According to one-shot HSE06 on r²SCAN+rVV10 orbitals and geometries, a free-standing (100) film of 4 cation layers cut from rock salt (Fm-3m) MgO (bare) (remark: not checked against measurements) has a specific surface energy (mean of both faces) of 0.98 J/m² and an energy relative to the bulk rock salt (Fm-3m) phase of 268.0 meV per cation. At the HSE06 (relaxed in HSE06) level, N on O's site in amorphous InGaZnO4 of low density (5.53 g/cm³) (at an O site originally bonded to In at 2.13 Å, In at 2.16 Å, In at 2.22 Å, In at 2.34 Å) (remark: a learned potential made the glass; not checked against measurements, and a related check on crystals missed; the RPA puts such levels lower in energy; one site in one model) shows a transition level (−1/+1) below E_c of 0.97 eV. According to scalar-relativistic r²SCAN, a single gas-phase pair of neutral Sc and Ti atoms (lowest electronic state obtained, classical binary collision, repulsive part of the potential only, scandium on titanium at rest, incident energy in the lab frame) (remark: not checked against measurements) has a nuclear stopping cross section at 194 eV of 310 eV Å², a nuclear stopping cross section at 582 eV of 546 eV Å², a nuclear stopping cross section at 1939 eV of 937 eV Å² and a nuclear stopping cross section at 5818 eV of 1310 eV Å². According to HSE06 + Boltzmann transport with a constant mean free path, Hf4Al3 (P6/mmm) (r2SCAN structure) (remark: the same calculation in r2SCAN missed its lab check; the mean Hall coefficient's sign depends on the scattering that is assumed; so anisotropic that a polycrystal's value can lie far from the mean) has a single-band carrier concentration at 295 K from the absolute value of the mean R_H of 1.00 ×10²² cm⁻³ and a μ_H/λ at 295 K (mean free path λ in nm) of 2.64 cm² V⁻¹ s⁻¹. According to r²SCAN+rVV10, Pca2₁ Hf0.5Zr0.5O2 ((111) layer strained biaxially by +3%, random alloy modelled by a single Hf16Zr16O64 SQS, no domain walls, long axis as 1 and polarization direction as 3, fluorite taken as the nonpolar reference) (remark: not checked against measurements) has a piezoelectric coefficient e33 of -1.85 C m⁻², a piezoelectric coefficient e31 of -3.53 C m⁻², a piezoelectric coefficient e32 of -2.33 C m⁻², a piezoelectric coefficient e15 of -0.56 C m⁻² and a piezoelectric coefficient e24 of 0.73 C m⁻². According to PBEsol, Zn on C's site in 3C-SiC (F-43m) (charge +1, 3 unpaired electrons) (remark: its small supercell probably lowers the symmetry; from a small supercell, whose images affect the defect strongly) has a Zn–Si distance to the 4 nearest Si neighbors of 2.20 Å and a k_stretch(Zn–Si) for the 4 nearest Si atoms of 10.7 eV/Å². According to r²SCAN, an O atom (bonded to 2 In, 1 Ga and 1 Zn at 2.02 to 2.22 Å) in amorphous In-Ga-Zn-O (In:Ga:Zn = 2:1:1) (defect-free quenched configuration #4) (remark: such values missed their lab check; a learned potential made the glass) has a ¹⁷O QCC (C_Q) of -1.19 MHz and a quadrupolar asymmetry parameter η_Q of 0.87. According to PBEsol, perovskite-type SrTiO3 co-doped on the Ti sublattice with 1 In and 1 Ta per 4 formula units (zero-stress geometry in P1, lowest-energy atomic arrangement found, axes chosen so that a_pc ≤ b_pc ≤ c_pc) (remark: the same calculation in r2SCAN+rVV10 missed its lab check; the cell is polar, so this may be a frozen ferroelectric's response; omits the quantum motion that keeps real SrTiO3 non-polar) has an a-axis soft-mode frequency of 115 1/cm, a polar soft-mode frequency ω_SM along b of 36 1/cm, a soft-mode frequency ω_s in the c direction of 85 1/cm, a proportion of the ionic dielectric response along a arising from the soft phonon of 0.11, a relative contribution of the soft mode to the lattice dielectric constant along b of 0.20 and a fraction of the c-axis ionic permittivity due to the soft mode of 0.13. At the HSE06 (partly with r²SCAN force constants) + T-matrix and Boltzmann transport level, interstitial F in α-Al2O3 (R-3c) (charge -1, no free-carrier scattering, 1e20 defects/cm³, averaged over directions) (remark: the same calculation in r2SCAN missed its lab check on dopants that give free carriers; the defect's scattering is probably a little low) shows a phononic thermal conductivity k_ph at 200 K of 54.5 W/mK, a phononic thermal conductivity k_ph at 400 K of 22.6 W/mK and a phononic thermal conductivity k_ph at 600 K of 15.0 W/mK. At the rev-vdW-DF2//PBE0-D3(BJ) level, the gas-phase reaction IrF3 → IrF2 + F (remark: not checked against measurements) shows a ΔH_rxn at 298 K of 362.4 kJ mol⁻¹. At the HISS level, an oxygen monovacancy next to substitutional sulfur on the oxygen site in α-quartz SiO2 (total spin moment of 0 μB in the 0 charge state and 1 μB in the -1 charge state) (remark: the same atoms are lower as another defect; such values missed their lab check) shows a vertical photoionization energy for electron emission from charge state -1 of 2.36 eV and a classical (Franck-Condon) emission energy for radiative hole capture at charge -1 of 6.62 eV. According to r²SCAN, carbon at an interstitial site in monoclinic HfO2 (total spin moment of 1 μB in the +1 charge state and 0 μB in the 0 charge state) (remark: this method missed its lab check) has a donor level (0/+1) above E_v of 2.88 eV and a donor level (0/+1) below E_c of 1.70 eV.